Simulation summary

Q: What does HSEsol give for Ge₂PBr [Pmn2₁]?
A: The calculated band gap E_g is 1.5 eV.

Q: What does DFT (PBE) give for CoNiSi₄(100) surface [Pmmn] (5.7 Å thick layer)?
A: The calculated band gap E_g is 0.0 eV.

Task: estimate the DFT (r2SCAN) result for AlIn₂Ga₉N₁₂ [Cm].
Answer: calculated band gap E_g 2.1 eV

Task: estimate the HSE06@PBE result for In₃Al₃AsP₅ [Cm].
Answer: calculated band gap E_g 2.2 eV

Task: estimate the DFT (PBEsol) result for In3GaAl2N6 [Cm].
Answer: calculated band gap E_g 0.9 eV

Task: estimate the GW (G₀W₀@PBE) result for Ge₃Si₅ [Pm].
Answer: calculated band gap E_g 1.0 eV

Task: estimate the mBJ result for CaCdBi₄O₁₂ [Pm].
Answer: calculated band gap E_g 0.9 eV

Q: What does DFT (PBE) give for a two-dimensional crystal of Hf₂P₃I₃ [Pm] (layer count 3)?
A: The calculated band gap E_g is 0.0 eV.